Computed values

The band of the Si-H stretch of SiH bonded to three Si (2 modes per cell) beside the reacting site before the step SiH2Cl2(g) → SiHCl2* + H* (at two neighbouring top atoms (bare Si and bare Si)) on otherwise H-covered Si(111) (1.2 nm² cell) was studied in r²SCAN+rVV10 (remark: not checked against measurements), where its surface-normal component of the infrared intensity per cell equals 29 km/mol.
Within PBEsol, the band of the Hf-Cl stretch of Cl bonded to Hf (2 modes per cell) at the reacting site after the step O-H* + HfCl4 → O-HfCl3* + HCl on (OH + H)/AlN(10-10) at full coverage (one OH atop each surface Al, one H atop each surface N) (lateral cell size 0.9 nm²) (remark: not checked against measurements; the product may have lower forms; less sure, as it couples to atoms that were held; rough, from few k-points) is found to have an integrated IR absorption intensity per cell, summed over both in-plane polarisations of 150 km/mol.
The band of the bend of OH bonded to Ga and In (one mode per cell) at the reacting site before the step O-H* + TiCl4 → O-TiCl3* + HCl on a-InGaZnO₄ (6.9 OH/nm²) (lateral cell size 1.2 nm²) was studied in r²SCAN+rVV10 (remark: not checked against measurements; one small patch, and a learned potential made the glass), where its surface-normal component of the infrared intensity per cell equals 8.5 km/mol.
The band of the Hf-F stretch of F bonded to Hf and W (mixed with the symmetric Hf-O stretch of OH bonded to two Hf; the higher in wavenumber of 2 such; 2 modes per cell) at the reacting site after the step O-H* + WF6 → O-WF5* + HF on HfO₂(-111) (monoclinic, hydroxylated, terminal OH 2.3/nm², bridging OH 2.3/nm²) (lateral cell size 1.3 nm²) was studied in r²SCAN+rVV10 (remark: not checked against measurements; other bonds also changed, which the equation doesn't show; the product may have lower forms; less sure, as it couples to atoms that were held), where its surface-normal component of the infrared intensity per cell equals 60 km/mol.
The band of the in-plane vibration of H bonded to three Mo (mixed with the up-and-down vibration of H bonded to three Mo; the higher in wavenumber of 2 such; one mode per cell) at the reacting site after the step NH3 → NH2* + H* (NH3 dissociates at a bond to H) on Mo(110) covered by half a monolayer of O in 3-fold hollow sites with (2×1) periodicity (lateral cell size 1.1 nm²) was studied in PBEsol (remark: not checked against measurements; the product may have lower forms), where its surface-normal component of the infrared intensity per cell equals 0.8 km/mol.
Within rev-vdW-DF2, the band of the scissor of AsH2 bonded to Ge (one mode per cell) at the reacting site after the step AsH3(g) → AsH2* + H* (at the two atoms of one dimer (bare Ge and bare Ge)) on (2×1) reconstruction of clean Ge(001) (lateral cell size 2.6 nm²) (remark: not checked against measurements; the product may have lower forms) is found to have a surface-normal component of the infrared intensity per cell of 0.1 km/mol.
The band of the antisymmetric C-H stretch of CH2 bonded to two C (2 modes per cell) at the reacting site after the step O-H* + SiMe3(NC4H8) → O-SiMe2(NC4H8)* + CH4 on (101)-oriented alpha-cristobalite SiO₂ with 4.9 Q3 Si-OH surface sites per nm² (lateral cell size 1.6 nm²) was studied in PBEsol (remark: not checked against measurements; the product may have lower forms), where its surface-normal component of the infrared intensity per cell equals 12 km/mol.
The band of the La-O stretch of OH bonded to two La and Mo (mixed with the antisymmetric La-O stretch of O bonded to three La and Mo; one mode per cell) at the reacting site after the step O-H* + MoO2Cl2 → O-MoO2Cl* + HCl on hydroxylated h-La₂O₃(0001) (10.0 OH nm⁻²) (lateral cell size 1.2 nm²) was studied in rev-vdW-DF2 (remark: not checked against measurements; one of several forms of this termination; the product may have lower forms), where its surface-normal component of the infrared intensity per cell equals 9.9 km/mol.
The band of the torsion of NH2 bonded to Si (mixed with the wag of NH2 bonded to Si; one mode per cell) at the reacting site after the step N-H* + HfCl4 → N-HfCl3* + HCl on a-Si₃N₄ surface (4.3 NH₂ nm⁻², 4.3 NH nm⁻²) (lateral cell size 1.2 nm²) was studied in r²SCAN+rVV10 (remark: not checked against measurements; one small patch, and a learned potential made the glass; the product may have lower forms; less sure, as it couples to atoms that were held), where its surface-normal component of the infrared intensity per cell equals 0.1 km/mol.
The band of the C-C stretch of CH bonded to two C and Pt (mixed with the bend of CH bonded to two C and Pt; antisymmetric deformation of CH3 bonded to Pt; the highest in wavenumber of 4 such; one mode per cell) at the reacting site after the step Pt(MeCp)Me3 → C9H15Pt* + H* (Pt(MeCp)Me3 dissociates at a C-H bond of the ring's methyl) on Ru(0001), with a quarter layer of O in hcp hollows (2×2) (1.0 nm² cell) was studied in rev-vdW-DF2 (remark: not checked against measurements; the product may have lower forms), where its surface-normal component of the infrared intensity per cell equals 0.0 km/mol.
Within rev-vdW-DF2, the band of the O-H stretch of OH bonded to Hf (one mode per cell) at the reacting site after the step O-H* + O-Hf(OH)3* → (O)2Hf(OH)2* + H2O (earlier: HfCl4 binds at O-H and loses Cl as HCl, then H2O replaces the grafted group's Cl with OH, releasing HCl (three times)) on hydroxylated α-Al₂O₃(0001) surface with 15.3 bridging OH groups per nm² (lateral cell size 1.4 nm²) (remark: not checked against measurements; the product may have lower forms) is found to have a surface-normal component of the infrared intensity per cell of 44 km/mol.
Within PBEsol, the band of the umbrella of CH3 bonded to Al (one mode per cell) at the reacting site before the step Cl* + AlMe2* → AlMe2Cl (earlier: AlMe2Cl monomer dissociates at its bond to Cl) on clean (111) surface of iridium (lateral cell size 1.0 nm²) (remark: not checked against measurements) is found to have a surface-normal component of the infrared intensity per cell of 5.1 km/mol.
The band of the Ge-H stretch of GeH bonded to three Si (one mode per cell) at the reacting site before the step O-H* + SiMe3(NMe2) → O-SiMe3* + HNMe2 on Si₀.₅Ge₀.₅(100) in which the dimer Si carries OH and the dimer Ge carries H, alternating sides along the row (lateral cell size 1.2 nm²) was studied in PBEsol (remark: not checked against measurements; one random arrangement of the alloy), where its surface-normal component of the infrared intensity per cell equals 33 km/mol.